First-principles data

Calculations on the scandium interstitial (Scᵢ) in Si-I (charge 0, spin 3/2, about Td symmetry, nucleus: Si with 4 Si at 2.32 to 2.45 Å and 1 Sc at 2.51 Å, 2.51 Å from the atom with the most spin, mean of 4 alike) with r2SCAN on HSE06 geometries (remark: the ground state is unsure; sensitive to the k-mesh) yield a local spin population from Voronoi analysis of 0.054 electrons.